First-principles data

Task: estimate the r2SCAN-D4/SMD//B3LYP-D4 result for the aqueous cleavage of the Hf-O bond of Hf(OH)3-OHf(OH)3 (a cluster model of HfO2) by H3PO4 (no further explicit waters, etchant at 1 mol/L, a path on which the metal first binds the new group) (remark: this method missed its lab check; includes the metal's uptake of water; the metal may hold too few waters; forms with a further bridge, which can be much lower, were left out).
Answer: Gibbs energy of the fifth transition state relative to the separated reactants (Hf-O breaks, 25 °C) -40.4 kJ/mol and Gibbs energy of the product complex relative to the separated reactants (25 °C) -48.0 kJ/mol

Q: What does ωB97M-V/C-PCM//B3LYP-D4 give for the SiF₃-NHSiH₃ + H2O reaction in aqueous solution (Si–N cleavage, silicon nitride cluster model) (neat H₂O, associative path, 2 added explicit H₂O) (remark: this method missed its lab check; no saddle was found, so a constrained structure stands in for it)?
A: The Gibbs energy of the fifth transition state relative to the separated reactants (Si-N breaks, 25 °C) is -6.4 kJ/mol.